Computed values

tetragonal Zn₄Pt₅Fe(110) surface [P4/mmm], 4.0 Å thick film
functional: PBEsol+SOC
work function Φ: 4.96 eV

tetragonal CuAg₉(110) surface [P4/m], 18.0 Å thick film
functional: HSE06
work function Φ: 3.92 eV

trigonal WNbTa₂C₂(112̄0) surface [P3m1], 9.3 Å thick film
functional: PBEsol
work function Φ: 3.77 eV

orthorhombic Al₂AuCa(001) surface [Cmcm], 10.5 Å thick film
functional: TM
work function Φ: 4.15 eV